ScPd5As in P4/mmm was studied in HSE12s+SOC, where its density of states within about 0.2 eV of the Fermi level equals 0.179 states/eV per atom.